crystal & space group & system & method & result \\
\hline
CoRhLu$_{2}$C$_{2}$ & Pmmm & +1.5% biaxial strain parallel to (100), zero out-of-plane strain & PBE & average DOS within approximately ±0.2 eV of the Fermi level 0.576 states/eV per atom \\
Cd$_{4}$MgO$_{5}$ & R3m & - & PBE & calculated density 5.779 g cm⁻³; average nearest-neighbor distance 2.148 Å; a 3.535 Å; unit-cell parameter c 44.13 Å; average distance from the Cd site to its 4 nearest neighbors 2.209 Å \\